Compound	Symmetry	Theory	Remark	Energy relative to the Cmmm structure [meV/atom]
IrTi	P4/mmm, no. 123	DFT-LDA	doubtful: it includes the strain energy of another functional's geometry	19.02
WMo	Fd-3m	LDA (VWN)	doubtful: it includes the strain energy of another functional's geometry	-4.08
V4C3	C2/m	DFT-LDA	doubtful: it includes the strain energy of another functional's geometry	30.70
L12 CuPt3	Pm-3m, no. 221	MEAM (force field)	-	-20.76
VAl	R-3m	DFT-LDA	doubtful: it includes the strain energy of another functional's geometry	188.1